DFT results

HfNiBC (No. 129)
functional: r2SCAN
density: 10.37 g/cm³
cohesive energy: 6.89 eV/atom
states at Fermi level: 0.491 per eV per atom

NaMg$_2$GaS$_4$ (No. 82)
functional: r2SCAN
density: 2.44 g/cm³
energy above competing phases: 66 meV/atom
cohesive energy: 3.73 eV/atom

FeCrO$_3$ (No. 148), transition: Curie
functional: r²SCAN linear response, Monte Carlo
Curie temperature by linear response: 509 K

ordered Cs$_{0.5}$Li$_{0.5}$Cl (No. 129)
functional: r²SCAN+rVV10
density: 3.16 g/cm³
energy above competing phases: 3 meV/atom
cohesive energy: 3.49 eV/atom

MgCuGe (No. 129)
functional: r2SCAN
volume: 16.3 Å³ per atom

Co2AlSi2 (P-3m1), pair: Al Si
functional: a learned potential
cost of the cheapest exchange of two atoms by a learned potential: -0.02 eV
height of the lowest other order in a small cell by a learned potential: -27 meV per atom

Li$_6$BBiN$_2$ (No. 1)
functional: r2SCAN
energy of formation: -0.80 eV per atom

Ta4NiSi (P4/mcc)
functional: r²SCAN+rVV10
energy of formation: -0.45 eV per atom